Q: What does HISS give for a (100)-oriented tetragonal NaMg2InSe4 surface (I-42m) (d_slab = 12.5 Å)?
A: The calculated minimum direct energy gap is 2.520 eV.

Task: estimate the PET-OMat-S+D3(BJ) (machine-learned potential) result for a neutral I-on-Te antisite (next to 1 Cr and 2 Te) in CrTe2I (C2/m) (24-atom cell, from the pure elements).
Answer: formation energy E_f 0.03 eV